{"compound": "CdMnSeTe", "space_group": "No. 160", "method": "SCAN", "remark": "not the ground state", "net magnetization [μB per atom]": 1.25}
{"compound": "AuVO2", "space_group": "No. 166", "system": "(0001)-layered antiferromagnetic order", "method": "PBE+D3(BJ)", "net magnetization [μB per atom]": 0.00}